First-principles data

Calculations on the band of the O-H stretch of hydrogen-bonded OH bonded to Si (the higher in wavenumber of 2 such; one mode per cell) at the reacting site after the step O-Hf(C5H5)(NMe2)2* → O-HfH(C5H5)(NMe2)* + MeN=CH2 (earlier: HfCp(NMe2)3 binds at O-H and loses NMe2 as HNMe2) on α-cristobalite SiO2(101) with 4.9 single silanols per nm² (1.6 nm² cell) with r2SCAN+rVV10 (remark: such values missed their lab check in r2SCAN+rVV10; the product may have lower forms) yield a wave number (harmonic) of 3541 1/cm and a harmonic band position after H → D exchange of 2581 1/cm.
Calculations on Y on Hf's site next to interstitial H in HfO2 [Pca21] (charge -2, C1 symmetry, local vibrational mode: the 2nd highest of 3) with r2SCAN yield a wave number within the harmonic approximation of 1241 1/cm, an ω_harm (96-site cell, 1 k-point) of 1260 1/cm and a harmonic frequency with the defect's H replaced by D of 904 1/cm.
With PBEsol, we obtain for the band of the symmetric stretch of H bonded to two B (one mode per cell) at the reacting site after the step N-H* + B2H6 → N-B2H5* + H2 on β-phase Si3N4 (0001) surface with areal densities of 6.0 NH2/nm² and 6.0 NH/nm² (in-plane cell area of 1.5 nm²) (remark: such values missed their lab check in r2SCAN+rVV10; the product may have lower forms) a wave number (harmonic) of 1997 1/cm.